DFT results

r2SCAN shifted to the HSE06 gap predicts that orthorhombic Ca2MgP2 (Cmc2_1, No. 36) has a refractive index n along [100] at λ = 589 nm of 2.98, a refractive index for 589 nm light polarised parallel to the b-axis of 2.97 and a refractive index at 589 nm for light polarized along c of 2.96. r2SCAN+rVV10 shifted to the HSE06 gap gives monoclinic Tl2Nb3Br9 (C2/m, No. 12) a refractive index for 589 nm light polarised parallel to the b-axis of 2.41, an index of refraction at 589 nm almost perpendicular to the ab-plane of 2.44 and a refractive index at 589 nm in a direction 8° from the a axis of 2.54. r2SCAN+rVV10 shifted to the HSE06 gap predicts that triclinic C17H11BCl2F2N2O2 (P-1, No. 2) has a n(589 nm) at 50° from c of 1.64, a refractive index at 589 nm in a direction 45° from the a axis of 2.24 and a refractive index for 589 nm light polarised at an angle of 44° to the b-axis of 3.60. r2SCAN shifted to the HSE06 gap gives orthorhombic SrMg2MnSe4 (Cmcm, No. 63) a refractive index n along [100] at λ = 589 nm of 2.56, a refractive index for 589 nm light polarised parallel to the b-axis of 2.53 and a refractive index at 589 nm for light polarized along c of 2.55. r2SCAN+U shifted to the HSE06 gap predicts that triclinic Li2NiNpO6 (P1, No. 1) has a RI (λ = 589 nm, close to the ac-plane normal) of 2.65, a n(589 nm) at 33° from c of 3.47 and a refractive index at 589 nm in a direction 32° from the a axis of 3.60. r2SCAN+U shifted to the HSE06 gap predicts that triclinic NiP4O11 (P-1, No. 2) has a refractive index for 589 nm light polarised at an angle of 31° to the b-axis of 1.61, a n(589 nm) at 29° from c of 1.62 and a refractive index at 589 nm in a direction 62° from the a axis of 1.63. r2SCAN shifted to the HSE06 gap predicts that monoclinic Cu2GaAlSe2S2 (C2, No. 5) has a n(589 nm) at 9° from c of 2.78, a refractive index at 589 nm for light polarized almost perpendicular to the bc plane of 2.81 and a refractive index for 589 nm light polarised parallel to the b-axis of 2.82. r2SCAN shifted to the HSE06 gap gives monoclinic Ca3TeO6 (P2_1/c, No. 14) an index of refraction at 589 nm almost perpendicular to the ab-plane of 1.83, a refractive index for 589 nm light polarised parallel to the b-axis of 1.84 and a refractive index at 589 nm in a direction 9° from the a axis of 1.85. r2SCAN shifted to the HSE06 gap predicts that Sr3B2S6 (C2/c) has a refractive index at 589 nm in a direction 41° from the a axis of 2.02, a n(589 nm) at 29° from c of 2.22 and a refractive index for 589 nm light polarised parallel to the b-axis of 2.22. r2SCAN shifted to the HSE06 gap predicts that CaSnWO6 (P-31c) has a real part of the refractive index at 589 nm with the electric field perpendicular to c of 2.14 and a refractive index at 589 nm for light polarized along c of 2.00. r2SCAN+rVV10 shifted to the HSE06 gap predicts that orthorhombic BaY2Te4 (Pnma, No. 62) has a refractive index n along [100] at λ = 589 nm of 3.08, a refractive index for 589 nm light polarised parallel to the b-axis of 3.21 and a refractive index at 589 nm for light polarized along c of 3.16. r2SCAN+rVV10 shifted to the HSE06 gap predicts that K2CaGeCl6 (R3) has a real part of the refractive index at 589 nm with the electric field perpendicular to c of 1.84 and a refractive index at 589 nm for light polarized along c of 1.82. r2SCAN+rVV10 shifted to the HSE06 gap predicts that C12H12IN3O (P-1) has a refractive index at 589 nm in a direction 26° from the a axis of 1.70, a refractive index for 589 nm light polarised at an angle of 10° to the b-axis of 1.86 and a n(589 nm) at 22° from c of 2.02. r2SCAN shifted to the HSE06 gap gives LiNpF5 (C2/c) a n(589 nm) at 59° from c of 1.44, a refractive index for 589 nm light polarised parallel to the b-axis of 1.46 and a refractive index at 589 nm in a direction 29° from the a axis of 1.47. r2SCAN+rVV10 shifted to the HSE06 gap gives C17H14BrNO4 (P-1) a refractive index for 589 nm light polarised at an angle of 31° to the b-axis of 1.69, a refractive index for 589 nm light polarised at an angle of 59° to the b-axis of 1.98 and a n(589 nm) at 21° from c of 2.00. r2SCAN+rVV10 shifted to the HSE06 gap predicts that tetragonal AgInCl4 (P-42c, No. 112) has a real part of the refractive index at 589 nm with the electric field perpendicular to c of 1.80 and a refractive index at 589 nm for light polarized along c of 1.82. r2SCAN+U shifted to the HSE06 gap predicts that orthorhombic Fr2RbCoF6 (Immm, No. 71) has a refractive index n along [100] at λ = 589 nm of 1.59, a refractive index for 589 nm light polarised parallel to the b-axis of 1.59 and a refractive index at 589 nm for light polarized along c of 1.57. r2SCAN+U shifted to the HSE06 gap predicts that NaMo2(PO4)3 (C2) has a refractive index for 589 nm light polarised parallel to the b-axis of 1.87, a n(589 nm) at 11° from c of 1.87 and a refractive index at 589 nm in a direction 46° from the a axis of 2.16. r2SCAN+rVV10 shifted to the HSE06 gap predicts that orthorhombic RbLuMgSe3 (Cmcm, No. 63) has a refractive index n along [100] at λ = 589 nm of 2.37, a refractive index for 589 nm light polarised parallel to the b-axis of 2.24 and a refractive index at 589 nm for light polarized along c of 2.34. r2SCAN+U shifted to the HSE06 gap gives trigonal LiCoRuF6 (P-31c, No. 163) a real part of the refractive index at 589 nm with the electric field perpendicular to c of 1.68 and a refractive index at 589 nm for light polarized along c of 1.66. r2SCAN+rVV10 shifted to the HSE06 gap gives monoclinic AgSnCl6 (C2/m, No. 12) a refractive index at 589 nm in a direction 55° from the a axis of 1.81, a n(589 nm) at 34° from c of 2.04 and a refractive index for 589 nm light polarised parallel to the b-axis of 2.51. r2SCAN+rVV10 shifted to the HSE06 gap predicts that Rb5CoO2Se (P4/mmm) has a real part of the refractive index at 589 nm with the electric field perpendicular to c of 2.13 and a refractive index at 589 nm for light polarized along c of 1.82. r2SCAN shifted to the HSE06 gap gives RbAg2VO4 (I-42m) a real part of the refractive index at 589 nm with the electric field perpendicular to c of 2.14 and a refractive index at 589 nm for light polarized along c of 2.16. r2SCAN+rVV10 shifted to the HSE06 gap gives monoclinic C2H4O6P2Sn2 (P2_1/c, No. 14) a n(589 nm) at 28° from c of 1.86, a refractive index for 589 nm light polarised parallel to the b-axis of 1.89 and a refractive index at 589 nm in a direction 38° from the a axis of 1.89. r2SCAN+rVV10 shifted to the HSE06 gap gives monoclinic NaPaI4 (C2/m, No. 12) a n(589 nm) at 31° from c of 2.21, a refractive index at 589 nm in a direction 58° from the a axis of 2.28 and a refractive index for 589 nm light polarised parallel to the b-axis of 2.93. r2SCAN+U shifted to the HSE06 gap predicts that triclinic Mg3Cr4(PO4)6 (P-1, No. 2) has a refractive index at 589 nm in a direction 49° from the a axis of 1.75, a refractive index for 589 nm light polarised at an angle of 14° to the b-axis of 1.78 and a n(589 nm) at 30° from c of 1.79. r2SCAN shifted to the HSE06 gap gives rhombohedral ScIn(BO3)2 (R-3, No. 148) a real part of the refractive index at 589 nm with the electric field perpendicular to c of 1.87 and a refractive index at 589 nm for light polarized along c of 1.79. r2SCAN+U shifted to the HSE06 gap gives orthorhombic BaDyFe2O5 (Pmma, No. 51) a refractive index n along [100] at λ = 589 nm of 2.33, a refractive index for 589 nm light polarised parallel to the b-axis of 2.29 and a refractive index at 589 nm for light polarized along c of 2.23. r2SCAN shifted to the HSE06 gap with spin–orbit coupling gives WMoTe2Se2 (P3m1) a real part of the refractive index at 589 nm with the electric field perpendicular to c of 4.72 and a refractive index at 589 nm for light polarized along c of 3.73. r2SCAN+rVV10 shifted to the HSE06 gap gives monoclinic CdNpBr6 (C2/m, No. 12) a refractive index for 589 nm light polarised parallel to the b-axis of 2.02, a refractive index at 589 nm in a direction 53° from the a axis of 2.07 and a n(589 nm) at 34° from c of 2.11. r2SCAN shifted to the HSE06 gap with spin–orbit coupling gives Rb2PbP2S6 (R-3m) a real part of the refractive index at 589 nm with the electric field perpendicular to c of 2.98 and a refractive index at 589 nm for light polarized along c of 3.14. r2SCAN shifted to the HSE06 gap with spin–orbit coupling predicts that monoclinic Li2YScTe4 (P2/m, No. 10) has a n(589 nm, E ⊥ ab) of 3.20, a refractive index for 589 nm light polarised parallel to the b-axis of 3.69 and a refractive index n along [100] at λ = 589 nm of 3.76.